Simulation summary

rutile germania (P42/mnm), point defect Ta(Ge), spin magnetic moments of 0 and 1 μB in charge states +1 and 0, respectively by HSE06 (remark: such energies were too low in their lab check) => Franck-Condon photoionization energy for electron release from charge 0 0.91 eV, vertical emission energy for recombination of a valence band hole with the defect in charge state 0 2.86 eV
4H-silicon carbide, O(C)–N(C) complex, hk configuration on the C sublattice, M = 1 μB (q = 0) and 0 μB (q = -1), metastable geometry in the -1 charge state by HSE06 (remark: one charge is never the lowest (negative U); such energies were too low in their lab check) => Franck-Condon photoionization energy for electron release from charge -1 1.00 eV, vertical emission energy for recombination of a valence band hole with the defect in charge state -1 2.14 eV
ordered Hf0.5Zr0.5O2 (Pc), H(i)–W(Hf) complex, spin state with total moment 1 μB for defect charge -2 and 0 μB for defect charge -3, metastable form of the defect at charge -2 by HISS (remark: such values missed their lab check) => Franck-Condon photoionization energy for electron release from charge -3 1.92 eV
beta-gallium(III) oxide, V(Ga)–Zr(Ga) complex, 4-fold O-coordinated Ga site (mean distance 1.84 Å) and 4-fold O-coordinated Ga site (mean distance 1.84 Å), total magnetic moment 1 μB for q = +1 and 2 μB for q = 0, metastable configuration for q = +1 by HSE06 (remark: it has rearranged away from the named sites; one charge is never the lowest (negative U); may be a broken-symmetry spin state; the host also self-traps holes; its two charges lie on unlike sites; such energies were too low in their lab check) => vertical photoionisation energy for hole release from charge state +1 1.82 eV
monoclinic hafnia, Si(Hf)–Si(Hf) complex, spin magnetic moments of 0 and 1 μB in charge states 0 and -1, respectively by HSE06 (remark: one charge is never the lowest (negative U); such energies were too low in their lab check) => Franck-Condon photoionization energy for electron release from charge -1 3.31 eV
bixbyite indium(III) oxide (Ia-3), point defect Ir(In), In site type: 6 × O at mean 2.18 Å, spin polarization 3 μB at q = +3 and 2 μB at q = +2 by HISS (remark: the host also self-traps holes; such values missed their lab check) => vertical photoionisation energy for hole release from charge state +3 1.35 eV
zinc blende gallium(III) arsenide, H(i)–N(As) complex, spin magnetic moments of 0 and 1 μB in charge states +1 and 0, respectively by r²SCAN (remark: such energies were too low in their lab check) => Franck-Condon photoionization energy for electron release from charge 0 0.64 eV, vertical emission energy for recombination of a valence band hole with the defect in charge state 0 0.32 eV
rutile stannic oxide (P42/mnm), point defect Ni(Sn), spin state with total moment 0 μB for defect charge 0 and 1 μB for defect charge -1, metastable form of the defect at charge -1 by r²SCAN (remark: such energies were too low in their lab check) => Franck-Condon photoionization energy for electron release from charge -1 1.44 eV, vertical emission energy for recombination of a valence band hole with the defect in charge state -1 0.34 eV
rock salt magnesia, point defect Ge(Mg), spin magnetic moments of 0 and 1 μB in charge states +2 and +1, respectively by HISS (remark: one charge is never the lowest (negative U); such values missed their lab check) => Franck-Condon photoionization energy for electron release from charge +1 4.78 eV, vertical emission energy for recombination of a valence band hole with the defect in charge state +1 3.03 eV